DFT results

Y2CuAuGe2 (space group P3m1) was studied in r2SCAN, where its nearest neighbours (Cu–Ge) equals 2.54 Å, its nearest neighbours (Au–Ge) equals 2.57 Å, its nearest neighbours (Y–Ge) equals 2.94 Å and its nearest neighbours (Y–Au) equals 2.98 Å. Ga2RhTi5 (space group I4/mmm, tetragonal) was studied in r2SCAN, where its formation energy equals -0.45 eV per atom. Within r2SCAN, GaAuLa4 (space group P21/m, monoclinic) is found to have a net spin moment (with spin-orbit coupling) of 0.68 μB per formula unit. RhFeHf2 (space group P4/mmm, tetragonal) was studied in r2SCAN, where its formation energy equals -0.53 eV per atom. PtPd3Mg4 (space group R-3m, rhombohedral) was studied in r2SCAN (remark: elastically unstable), where its elastic constant (C11) equals 174 GPa, its elastic constant (C12) equals 91.4 GPa, its elastic constant (C13) equals 66.0 GPa, its elastic constant (C33) equals 199 GPa, its elastic constant (C44) equals 16.4 GPa and its elastic constant (C14) equals -35.5 GPa. Within r2SCAN, Zn3HoP3 (space group P63/mmc, hexagonal) is found to have an electrons per atom (filled shells, Ho 5d) of 2.1, an electrons per atom (filled shells, Zn 3d) of 10, a band centre from the valence band top (filled shells, Zn 3d) of -7.55 eV, an electrons per atom (filled shells, P 3p) of 4.5 and a band centre from the valence band top (filled shells, P 3p) of -3.22 eV. Within r2SCAN, HfMgB4 (space group P6/mmm, hexagonal) is found to have an elastic constant (C11) of 553 GPa, an elastic constant (C12) of 34.6 GPa, an elastic constant (C13) of 51.4 GPa, an elastic constant (C33) of 354 GPa and an elastic constant (C44) of 84.0 GPa. Within r2SCAN, PdCuSn4 (space group I4/mcm) is found to have a resistivity times mean free path along worst axis of 18.0 ×10⁻¹⁶ Ω m². PuYSrO6 (space group P-31c, trigonal) was studied in r2SCAN, where its site moments (Pu) equals 1.16 μB and its site moments (O) equals -0.06 μB. Within r2SCAN, Y2Zn6Sn3 (space group P-62m) is found to have a field gradient Vzz (Y) of -3.01 ×10²¹ V/m², a field gradient's asymmetry (Y) of 0.00, a field gradient Vzz (Sn) of 6.56 ×10²¹ V/m² and a field gradient's asymmetry (Sn) of 0.22. Al5AgLa (space group P4/mmm, tetragonal) was studied in r2SCAN, where its resistivity times mean free path along worst axis equals 23.3 ×10⁻¹⁶ Ω m². Within r2SCAN, BiPbAu2 (space group Amm2, orthorhombic) is found to have a states at Fermi level with spin-orbit coupling of 0.41 per eV per atom. Within r2SCAN, SrCu4SbP2 (space group P4/mmm) is found to have a wavelength (dip in reflectance) of 420 nm and a reflectance (dip in reflectance) of 31 %. Sn2Al2Sr (space group I4/mmm, tetragonal) was studied in r2SCAN, where its resistivity times mean free path along worst axis equals 37.5 ×10⁻¹⁶ Ω m². BiNa2Rb4Sb (space group P-6m2, hexagonal) was studied in r²SCAN+rVV10, where its formation energy equals -0.53 eV per atom. Within r²SCAN+U+rVV10, CrCl3·6H2O (space group C2/c, monoclinic) is found to have an electron mass (along c) of 4.8 m_e and an electron mass (along b) of 15 m_e.